Calculated properties

crystal	space group	system	functional	remark	isotropic ²⁹Si hyperfine coupling a [MHz]	axial ²⁹Si hyperfine coupling b (A∥ = a + 2b) [MHz]
diamond cubic Si	Fd3̄m, #227	pair made of substitutional boron and iron at an interstitial site, charge +1, spin 2, about Cs symmetry, nucleus: Si with 1 B at 2.10 Å and 3 Si at 2.39 Å, 4.27 Å from the atom with the most spin	DD-PBE0 on HSE06 geometries	the isotropic part lacks core polarization	-10.0	-1.14